Computed values

We ran rVV10 on a neutral vacant Al site (next to 1 Br) in Al2 Br1 Cl1 Te2 (Cm) (36-atom cell, from the pure elements) (remark: doubtful) and found that its formation enthalpy is 3.06 eV.

We ran LDA on a neutral vacant Ca site in calcium metaniobate (C2/m) (36-atom cell, from the pure elements) (remark: doubtful: it includes the strain energy of another functional's geometry) and found that its formation enthalpy is 12.08 eV.

When a neutral vacant In site (site 3 of 3) in Al3 As5 In3 P1 (P1) (36-atom cell, from the pure elements) is calculated with r2SCAN, the formation enthalpy is 3.91 eV.

We ran MACE-MPA-0 (machine-learned potential) on a neutral vacant Ga site (5-fold site) in Ba2 Ga3 Si1 Zn4 (P-4m2) (30-atom cell, from the pure elements) and found that its formation enthalpy is 1.22 eV.

When a neutral Sb vacancy (site 1 of 3) in Sr2AgCu3Sb4 (P-4m2) (30-atom cell, from the pure elements) is calculated with r²SCAN+SOC (remark: doubtful: it includes the strain energy of another functional's geometry), the formation enthalpy is 0.50 eV.

When neutral interstitial Cs in Cs1 O8 S2 V1 (P-3) (36-atom cell, from the pure elements) is calculated with r2SCAN (remark: doubtful: it includes the strain energy of another functional's geometry), the formation enthalpy is -0.39 eV.

We ran HSE06 on the neutral H interstitial in Ac1 O1 P1 Zn1 (R-3m) (32-atom cell, from the pure elements) (remark: doubtful: it includes the strain energy of another functional's geometry) and found that its formation enthalpy is 1.95 eV.

We ran r²SCAN-L on a neutral vacant Cu site in Au1 Cu4 Zr1 (F-43m) (24-atom cell, from the pure elements) (remark: doubtful: it includes the strain energy of another functional's geometry) and found that its formation enthalpy is 0.77 eV.